{"formula": "amorphous Si3N4 film surface (4.3 NH2/nm² and 4.3 NH/nm²) against amorphous SiO2 film surface (4.1 OH/nm²)", "case": "initial uptake of HfCl4 after the inhibitor bis(dimethylamino)dimethylsilane (100 Pa; a full layer wherever it stays), under 10 Pa of precursor", "xc": "transition-state theory on HSE06-D3(BJ)//r2SCAN+rVV10 (no better than guessing on published processes)", "remark": "r2SCAN+rVV10 missed its lab check on sticking probabilities; first steps on ideal surfaces, not a film's selectivity; one patch of a glass that a learned potential made; the slab has a lower form; this approach missed its lab check on selectivity; uptake on Si3N4 may be too high; uptake on SiO2 is rough", "log10 of the uptake rate ratio of Si3N4 to SiO2 at 150 °C": 0.0, "log10 of the uptake rate ratio of Si3N4 to SiO2 at 250 °C": 0.2, "log10 of the uptake rate ratio of Si3N4 to SiO2 at 350 °C": 0.7}